## the reaction Ru(tmm)(CO)3* → Ru(CH2C(CH)CH2)(CO)3* + H* on Al/Ru-terminated RuAl(110), tmm: trimethylenemethane
optB88-vdW//rev-vdW-DF2 results
remark: this method puts whole depositions too far uphill; a pose with a barely broken bond is lower; a ligand is bound by another atom than usual
Δ_rE for separately adsorbed species: -1.26 eV

## reaction Rh(EtCp)(cod)* + O* → Rh(cod)* + cyclo[C(CH2CH3)(O)CHCHCHCH]* on Rh(111) precovered with 7.6 O per nm², 1.57 nm² cell, cod: 1,5-cyclooctadiene
rev-vdW-DF2 results
remark: this method missed its lab check on clean surfaces' barriers; includes a transfer of charge that depends on the cell, and is probably overstated; the layer has a lower arrangement that the search missed; the barrier may be too high, as the path starts above the reactants' lowest state; the layer rearranges into a higher form than its reference, and a lower one may exist; the search may have missed a lower arrangement of the layer; the barrier may be too low, as DFT didn't follow the whole path; a lower path may have been missed; DFT didn't follow the whole path
E_a relative to separately adsorbed reactants: 2.13 eV

## hydroxylated β-Ga2O3(010) at a terminal OH coverage of 5.8 nm⁻² and a bridging OH coverage of 5.8 nm⁻², Cl atom (in Cl3Ti; bonded to Ti; one of 2 alike) of the adsorbed product of the step O-H* + TiCl4 → O-TiCl3* + HCl, at a coverage of 0.73/nm²
r²SCAN+rVV10 results
remark: the product may have lower forms
Cl–Ti bond length: 2.27 Å
perpendicular height above the outermost heavy atom of the adsorbate-free substrate: 2.2 Å

## reaction in which the OH⁻ anion, accompanied by the N(CH3)4⁺ cation, splits the Si–C bond of Si(OSiH3)2(OH)–CH3 (a cluster model of a low-permittivity organosilicate) in water, associative reaction path, 1 M etchant as a preformed complex, 3 added explicit waters
PBE0-D3(BJ)/SMD//B3LYP-D4 results
remark: this method missed its lab check; the change with temperature is unreliable; B3LYP-D4 and ωB97M-V disagree, so the saddle may be misplaced
log10 of the Eyring rate constant per bond (s⁻¹) at 80 °C and 1 M preassociated etchant: -9.0

## α-AlF3(01-12) at its sixfold site, reaction Al(tfac)3* → Al vacancy + Al(tfac)3(g) (tfac = trifluoroacetylacetonate) at a top Al atom (originally bonded to 6 F), 1.92 nm² cell
r²SCAN+rVV10 results
remark: not checked against measurements; a state may be metastable
etch product desorption energy: 3.93 eV

## a-In-Ga-O (cation ratio In:Ga = 1:2), O atom (bonded to 3 In and 1 Ga; 2.96 Å from the defect) at interstitial H (charge -1; as a hydroxyl; nearest metals Ga at 2.5 Å, Ga at 2.5 Å, Ga at 2.5 Å, Ga at 2.6 Å and In at 2.8 Å)
DFT-r2SCAN results
remark: not checked against measurements; a learned potential made the glass; metals trap two of the electrons, and in HSE06 such forms are almost never as stable as charge +1; includes a lasting rearrangement of the glass; without the cell's charged background, about 0.2 eV higher per unit of positive charge; with the core hole its sign may differ
O 1s binding energy shift without final-state effects, relative to the O average in the defect-free film: 0.39 eV
initial-state O 1s core-level binding energy shift relative to the same atom in the defect-free structure: 0.37 eV

## Cu replacing Ga near the interface of an amorphous Al2O3 layer on amorphous InGa3Zn2O8, a-InGa3Zn2O8 side, 0.4 Å from interface 1, site with 4 O nearest neighbors
DFT-HSE06 results
remark: one site in one model; its depth differs with its charge; this method missed its lab check
isotropic 63Cu hyperfine splitting constant of the atom bearing the most spin density, in the +2 charge state: -190.0 MHz

## bilayer of GaSe-type GaInSe2 (Se-Ga-In-Se from the bottom) midway between AbbA BccB and AbbA CaaC stacking, bottom-up stacking notation, uppercase anions
optB86b-vdW results
remark: not checked against measurements
change in electrostatic potential from the bottom vacuum to the top vacuum: -391.6 mV

## amorphous In-Ga-Zn oxide (In:Ga:Zn = 1:2:1), O atom (of a hydroxyl; neighbours Ga at 1.87 Å (which has 4 O), Zn at 2.02 Å (4 O); H at 0.970 Å; 0.97 Å from the defect) at interstitial H (charge +1; as a hydroxyl; nearest metals Ga at 2.5 Å, Zn at 2.5 Å, Zn at 2.6 Å, In at 2.8 Å and Ga at 3.0 Å), 1 eV broadening, energy scale calibrated to ZnO's measured peak
r²SCAN with a full core hole results
remark: not checked against measurements; a learned potential made the glass
maximum cross-section σ_max of the 1st of 2 O K-edge absorption peaks: 1.16 Mb
cross section at the 2nd of 2 maxima in the O K-edge NEXAFS: 1.37 Mb

## W at the coincidence interface of Cu(111) with N-terminated TiN(111), one solute atom per 0.66 nm², matched at 4:3 surface cells, rotated by 30°, TiN strained by -2.4% and -2.4%
RPBE results
remark: not checked against measurements; an idealized interface, with no sites tried inside the TiN; the two sides sheared, so it depends on the coverage
minimum segregation energy over all sites, relative to a substitutional site in bulk Cu (negative if bound): -1.97 eV

## TiSi (Pnma), dissolved Y, rich limits set by the pure elements or spontaneous vacancies, ignoring other compounds
DFT-r2SCAN results
remark: this method missed its lab check
equilibrium activation energy for diffusion by the Ti vacancy mechanism, relative to its most stable site (Ti-rich limit): 6.65 eV
activation energy for Ti-vacancy-mediated diffusion at equilibrium under Si-rich conditions, referenced to the most stable site: 5.04 eV

## zircon (ZrSiO4), (Y_Zr + La_Zr) complex, global-minimum configuration found for each charge state
DFT-HSE06 results
remark: the supercell may bias an open shell's anisotropy; not checked against measurements
shift of the defect formation energy on -1.5% hydrostatic volume change, q = +1, Fermi level pinned at the valence band maximum: 564 meV
shift of the defect formation energy on +1.5% hydrostatic volume change, q = +1, Fermi level pinned at the valence band maximum: -556 meV
E_form(ε_biax = -2%) − E_form(ε_biax = 0), (001) plane, q = +1, E_F = E_V: 895 meV
E_form(ε_biax = +2%) − E_form(ε_biax = 0), (001) plane, q = +1, E_F = E_V: -786 meV
E_form(ε = -1%) − E_form(ε = 0), uniaxial σ ∥ [100], q = +1, E_F = E_V, lowest-energy orientation: 183 meV
E_form(ε = +1%) − E_form(ε = 0), uniaxial σ ∥ [100], q = +1, E_F = E_V, lowest-energy orientation: -223 meV

## α-Al2O3, Ta_i, charge 0, spin 1/2, about C1 symmetry, nucleus: Ta with 6 O at 2.16 to 2.22 Å and 2 Al at 2.31 Å, part of the defect and with the most spin
r²SCAN on HSE06 geometries results
integrated spin magnetization in the atom's Voronoi volume: 0.678 electrons

## short-circuited SrMoO3(001)/wurtzite GaN(0001)/SrMoO3(001) capacitor with MoO2-terminated electrodes, 8 cation planes thick, cubic perovskite SrMoO3 strained to fit the film, abrupt single-domain model, at the interface that the polarization points toward
r²SCAN+rVV10 results
remark: not checked against measurements
out-of-plane separation Δz between the film's outermost cations and the electrode's terminating plane: 2.27 Å
buckling Δz of the first electrode plane: 0.77 Å
Bader charge per unit area of the electrode half nearer the interface: -2.40 e/nm²
average net charge on the film's outermost nitrogen atoms from Bader analysis: -1.59 e
maximum vertical offset Δz of the film's N from its outermost cations (positive toward the electrode): -0.45 Å

## an adlayer of ZrCp on Al-terminated D023-ZrAl3(110), 2.45 nm² cell
optB88-vdW//rev-vdW-DF2 results
remark: not checked against measurements; a forced packing, past saturation
mean energy of formation per adsorbate from Zr(s), CH4(g) and H2(g) at 4.9 per nm²: 4.53 eV

## bare GaN(000-1)-2×2 surface with Ga adatoms, reaction B(C2H5)3(g) → B(C2H5)2* + C2H5* (dissociative adsorption; B(C2H5)2 goes to the N rest atom and C2H5 to the Ga adatom) at an adatom and the nearest rest atom (bare Ga and bare N), 1.05 nm² simulation cell
transition-state theory on r²SCAN+rVV10 results
remark: this method missed its lab check on barriers
lg(k/s⁻¹), adsorbed state → TS, at 700 °C: 11.2
lg(k/s⁻¹), adsorbed state → TS, at 900 °C: 11.6
lg(k/s⁻¹), adsorbed state → TS, at 1100 °C: 11.8